DFT results

InBa6I5 (space group C2/m, No. 12) by r2SCAN+rVV10 -> average volume per atom 43.5 Å3/atom
RhSc3O (space group I4/mcm, No. 140) by r²SCAN -> average volume per atom 16.1 Å3/atom
SrEuCN2Br2 (space group Cm, No. 8) by r²SCAN -> average volume per atom 22.7 Å3/atom
In2Cs3Br7 (space group I4/mmm, No. 139) by r2SCAN+rVV10 -> average volume per atom 38.2 Å3/atom